Simulation summary

Crystal, Case, Theory, Remark, "Dissociation energy for release of a free H atom, EF = E_VBM of a-InGaZnO4 [eV]", "Binding energy Eb referenced to an isolated H atom, positive for a bound state, for the Fermi level at the middle of the amorphous InGaZnO4 band gap [eV]"
H-decorated O vacancy near the interface of amorphous SiO2 on amorphous InGaZnO4 (interface model 2), "within non-crystalline InGaZnO4, 0.5 Å from interface no. 1", DFT-HSE06, one site in one model; includes a wider rearrangement of the stack; a lower structure may be missing; the passivant doesn't stay bonded at the defect; not checked against measurements, 5.17, 3.86